{"compound": "MoSSe", "system": "sheet, +3% biaxial strain in its plane", "method": "GFN1-xTB (tight binding)", "computed E_g (direct) [eV]": 1.070}
{"compound": "LiCrNbO4 (lithium chromium niobium oxide)", "space_group": "No. 95", "method": "DFT-PBEsol", "cell volume per atom [Å^3/atom]": 10.7}
{"compound": "ordered CsI0.5Br0.5", "space_group": "No. 123", "method": "PET-MAD-S 1.6 (machine-learned potential)", "modulus of rigidity (Hill average) [GPa]": 8.58, "VRH Young's modulus [GPa]": 21.00, "elastic constant C11 [GPa]": 27.28, "elastic constant C12 [GPa]": 5.05, "elastic constant C13 [GPa]": 5.50, "elastic constant C33 [GPa]": 27.39}
{"compound": "SbFeO3", "space_group": "R3m", "system": "+0.75% uniaxial strain along [0001]", "method": "r²SCAN+rVV10", "orientationally averaged effective hole mass (harmonic average) [m_e]": 1.404, "highest spin magnetic moment among all atomic sites [Bohr magnetons]": 3.977}
{"compound": "Ti4CN3", "space_group": "No. 12", "system": "+1.5% (001) biaxial strain", "method": "DFT-r2SCAN", "density of states N(E) averaged over approximately E_F ± 0.2 eV [states/eV per atom]": 0.370, "strain energy per atom [meV/atom]": 7.943, "average in-plane stress (σ_xx + σ_yy)/2 (tensile > 0) [GPa]": 8.873}
{"compound": "HfWO5 (hafnium tungsten oxide)", "space_group": "No. 107", "method": "DFT-PBE", "remark": "doubtful", "orientationally averaged effective hole mass (harmonic average) [m_e]": 1.568}
{"compound": "ordered AlSe0.75S0.25", "space_group": "No. 156", "system": "keeping the Ga4Se3S lattice", "method": "optB88-vdW", "computed E_g (direct) [eV]": 1.698}
{"compound": "VCl2", "space_group": "C2/m", "method": "PBE+D3(BJ)", "length of lattice vector a [angstrom]": 5.826, "unit-cell edge length b [angstrom]": 3.581, "unit cell dimension c [angstrom]": 5.826, "density [g/cm^3]": 3.332, "average nearest-neighbor distance [angstrom]": 2.447, "lattice angle β of the conventional cell [degrees]": 92.17, "expt.": "VCl2 (hexagonal, P-3m1): density 3.09 g/cm³"}